Calculations on a surface In atom (bonded to 5 O, and to Cl of the adsorbate; 1.3 Å below the adsorbate-free surface's top heavy atom) beside reacted HCl (split into Cl (on In) and H (on O)) on OH-terminated bixbyite In2O3(111) with a bridging OH density of 3.4 nm⁻² (adsorbate coverage of 0.56 per nm²) with HSE06 ΔSCF on r²SCAN+rVV10 geometries (remark: its lab check passed, but had no case like this; its calibration, in a metal, may not carry over; other products may be lower) yield an In 3d5/2 binding energy (referenced to the vacuum level of the adsorbate-free surface, calibrated to one measured line) of 448.83 eV.
Calculations on a surface In atom (bonded to 3 P, and to F of the adsorbate; 0.4 Å below the adsorbate-free surface's top heavy atom; one of 2 alike) beside reacted SF6 (split into F3S (with no bond to the surface), 2 × F (on In) and F (on P)) on clean (110) surface of InP (adsorbate coverage of 0.68 per nm²) with r²SCAN ΔSCF on r²SCAN+rVV10 geometries (remark: its lab check passed, but had no case like this; its calibration, in a metal, may not carry over; other products may be lower) yield an In 3d5/2 binding energy (referenced to the vacuum level of the adsorbate-free surface, calibrated to one measured line) of 449.41 eV.
Calculations on an In atom (in C2H6In; bonded to 2 C, and to 2 O of the surface) of the adsorbed product of the step O-H* + InMe3 → O-InMe2* + CH4 on (-111) face of monoclinic-phase ZrO2 hydroxylated to 2.3 terminal and 2.3 bridging OH nm⁻² with 2.3 coadsorbed H2O nm⁻² (adsorbate coverage of 0.75 per nm²) with PBEsol ΔSCF on r²SCAN+rVV10 geometries (remark: its lab check passed, but had no case like this; its calibration, in a metal, may not carry over; the product may have lower forms) yield an In 3d5/2 binding energy (referenced to the vacuum level of the adsorbate-free surface, calibrated to one measured line) of 449.37 eV.
Calculations on an In atom (bonded to Si of the surface) of reacted InCl3 (split into In (on Si) and 3 × Cl (on Ti)) on bare C54-TiSi2(001) (coverage 0.64 per nm²) with PBEsol ΔSCF on r²SCAN+rVV10 geometries (remark: its lab check passed, but had no case like this; the thin slab distorts; the surface is metastable, as it has a lower form; its calibration, in a metal, may not carry over; other products may be lower) yield an In 3d5/2 core-level binding energy (CLBE, Fermi-level reference, aligned to one measured peak) of 444.53 eV.
With r²SCAN ΔSCF on r²SCAN+rVV10 geometries, we obtain for a surface In atom (bonded to 3 O, and to N of the adsorbate; 1.0 Å below the adsorbate-free surface's top heavy atom) beside the adsorbed product of the step Hf(NMe2)3* → Hf(NMe2)2* + NMe2* (earlier: Hf(NMe2)4 dissociates at its bond to NMe2) on bare amorphous InGaZnO4 substrate (adsorbate coverage of 0.86 per nm²) (remark: its lab check passed, but had no case like this; one small patch, and a learned potential made the glass; its calibration, in a metal, may not carry over; the product may have lower forms) an In 3d5/2 binding energy (referenced to the vacuum level of the adsorbate-free surface, calibrated to one measured line) of 450.30 eV.
With r²SCAN ΔSCF on r²SCAN+rVV10 geometries, we obtain for an In atom (bonded to 3 Cl, and to O of the surface) of intact adsorbed InCl3 on α-quartz SiO2(0001) surface at a geminal hydroxyl coverage of 9.7 nm⁻² (adsorbate coverage of 0.70 per nm²) (remark: its lab check passed, but had no case like this; its calibration, in a metal, may not carry over) an In 3d5/2 binding energy (referenced to the vacuum level of the adsorbate-free surface, calibrated to one measured line) of 451.68 eV.